Task: estimate the r2SCAN result for a random mixed crystal of Zn0.867Pd0.133S (F-43m).
Answer: mixing enthalpy 49.1 meV/atom, interaction parameter Ω 0.850 eV per shared site, spin magnetisation per atom 0.03 μB per atom, mass density 4.39 g cm⁻³ and deviation from Vegard's law, (V − V_Vegard)/V_Vegard -0.5 %

Q: What does r2SCAN with HSE06 band edges give for copper at an interstitial site in Rb4Mg3H10 (Cmce) (remark: further charges may be stable)?
A: The transition level (3+/+) above E_v is 0.64 eV, the transition level (3+/+) below E_c is 3.83 eV, the donor level (+/0) above E_v is 3.46 eV, the donor level (+/0) below E_c is 1.00 eV, the acceptor level (0/-) above E_v is 3.58 eV and the acceptor level (0/-) below E_c is 0.88 eV.

Q: What does r2SCAN+rVV10 give for Ba2AgAl (R3m)?
A: The vertical distance between the top and bottom atoms of a layer is 4.15 Å, the strain ε of the layer when freed from the bulk is 0.6 %, the center-to-center distance between adjacent layers in the bulk is 8.32 Å and the nearest atom-pair distance across the interlayer gap is 4.89 Å.

Task: estimate the HSE06 result for the (100) surface of MgB4O7 (Cmcm) (ending in O over B, from the bulk band edges).
Answer: VBM depth below vacuum 11.1 eV